DFT results

crystal & space group & case & method & remark & result \\
\hline
tetragonal Bi₄Ti₃O₁₂ & - & P = 5 GPa & r2SCAN0 & doubtful: the result may have an error that comes from the set-up or the analysis & median energy of optical transitions 8.654 eV \\
CsPbI3 & Cmcm & -0.8% biaxial strain in the (001) plane & PBEsol & - & median energy of optical transitions 4.486 eV; elastic strain energy 0.432 meV/atom; avg. in-plane stress (+ = tension) -0.191 GPa \\
AgInTe2 & Pna21 & - & r2SCAN & - & median energy of optical transitions 3.885 eV \\
Al₆TeSe₂S₃ & No. 156 & lattice fixed to that of Ga₆TeSe₂S₃ & rev-vdW-DF2 & - & median energy of optical transitions 4.969 eV \\
Hg3MgS2Se2 & Cmm2 & - & TM & - & median energy of optical transitions 3.390 eV \\
CuScS2 & P-4m2 & - & PBEsol & - & median energy of optical transitions 3.651 eV \\
orthorhombic ZnSiN₂ & - & [100], [010] shear strain component = +1.8% & r2SCAN & - & median energy of optical transitions 9.501 eV; elastic strain energy 1.412 meV/atom; shear component of the stress tensor 2.439 GPa \\
CaGeF6 & P-31c & - & PBEsol & - & median energy of optical transitions 13.55 eV \\